Simulation summary

Ga2O3 (P-3m1) was studied in GGA-PBE, where its lowest optical-branch frequency at the BZ center (negative for an imaginary mode) equals -106.6 cm⁻¹ and its mean clamped-ion dielectric constant equals 3.868. Experimentally, Ga2O3 (β, C2/m) has an electronic permittivity of 3.6.
cubic Si₃Ge₅ (P-43m) was studied in GGA-PBEsol, where its lowest optical-branch frequency at the BZ center (negative for an imaginary mode) equals 77.62 cm⁻¹.
Within LAK, AlAs (ε_biax = -2% in the (001) plane) is found to have a lowest optical-branch frequency at the BZ center (negative for an imaginary mode) of 370.4 cm⁻¹.
monoclinic Sb₄N₃F₃ (C2/m) was studied in SevenNet-0 (machine-learned potential), where its lowest optical-branch frequency at the BZ center (negative for an imaginary mode) equals -220.4 cm⁻¹.
rhombohedral CoPtNi₂ (R3m) was studied in PET-OMat-S (machine-learned potential), where its lowest optical-branch frequency at the BZ center (negative for an imaginary mode) equals 76.86 cm⁻¹.
PbSn4S5 (I4/mmm) was studied in PET-OMat-S (machine-learned potential), where its lowest optical-branch frequency at the BZ center (negative for an imaginary mode) equals -56.65 cm⁻¹.
hcp Ru (P63/mmc) was studied in GFN1-xTB (tight binding), where its lowest optical-branch frequency at the BZ center (negative for an imaginary mode) equals 159.3 cm⁻¹.
trigonal Cd₂SSe (P3m1) was studied in r²SCAN, where its lowest optical-branch frequency at the BZ center (negative for an imaginary mode) equals 37.74 cm⁻¹.
trigonal W₂Mo (P-3m1) (ε_biax = +1.5% in the (0001) plane) was studied in PET-MAD-S 1.6 (machine-learned potential), where its lowest optical-branch frequency at the BZ center (negative for an imaginary mode) equals 153.7 cm⁻¹.
cubic Al₃InP₄ (P-43m) (ε_biax = -0.5% in the (001) plane) was studied in GGA-PBEsol, where its lowest optical-branch frequency at the BZ center (negative for an imaginary mode) equals 89.79 cm⁻¹.
Within GGA-PBEsol, tetragonal Fe₂CoPd (P4/mmm) is found to have a lowest optical-branch frequency at the BZ center (negative for an imaginary mode) of 149.2 cm⁻¹.
tetragonal PbZrO₃ (P4mm) (ε_biax = +0.75% in the (001) plane) was studied in GGA-PBEsol, where its lowest optical-branch frequency at the BZ center (negative for an imaginary mode) equals -61.98 cm⁻¹.
trigonal Cd₄SSe₃ (P3m1) was studied in GGA-PBEsol, where its lowest optical-branch frequency at the BZ center (negative for an imaginary mode) equals 27.93 cm⁻¹.
trigonal TiAsCl (P3m1) (+1% biaxial (0001) strain at constant perpendicular cell length) was studied in PET-OMAD-S+D3(BJ) (machine-learned potential), where its lowest optical-branch frequency at the BZ center (negative for an imaginary mode) equals 170.7 cm⁻¹.
rhombohedral MgZnO₂ (R-3m) (+2.4% biaxial (0001) strain at constant perpendicular cell length) was studied in GGA-PBEsol, where its lowest optical-branch frequency at the BZ center (negative for an imaginary mode) equals 142.9 cm⁻¹, its mean clamped-ion dielectric constant equals 4.163, its static refractive index n(0) averaged over directions equals 2.041 and its birefringence n_∥ − n_⊥ relative to the optic axis equals -0.032.
Within r2SCAN+D3(BJ)-ATM, spinel Y₂CdS₄ (pressurized to 1 GPa) is found to have a lowest optical-branch frequency at the BZ center (negative for an imaginary mode) of 56.90 cm⁻¹, a mean clamped-ion dielectric constant of 5.576, a static refractive index n(0) averaged over directions of 2.361 and a birefringence n_∥ − n_⊥ relative to the optic axis of 0.000.